Calculated properties

AuCaMg [Pnma, no. 62]; r2SCAN; shear modulus μ 23 GPa; Young's modulus 60 GPa
Fe2TeO6 [P42/mnm]; r²SCAN+U; shear modulus μ 101 GPa; Young's modulus 260 GPa
Hf2AlN MAX phase [P63/mmc]; r2SCAN; shear modulus μ 121 GPa; Young's modulus 291 GPa
ordered Hf0.8Zr0.2N [I4/m, no. 87]; r2SCAN; shear modulus μ 161 GPa; Young's modulus 405 GPa
η6-Cu5Sn4 [C2, no. 5]; r²SCAN+rVV10; shear modulus μ 46 GPa; Young's modulus 119 GPa
La3Bi2Te [Immm]; r²SCAN+rVV10; shear modulus μ 31 GPa; Young's modulus 78 GPa
Ti7MoN8 [Fm-3m]; r²SCAN+rVV10; shear modulus μ 195 GPa; Young's modulus 484 GPa
LiNbNiO4 [P4_322, no. 95]; r²SCAN+U; shear modulus μ 59 GPa; Young's modulus 153 GPa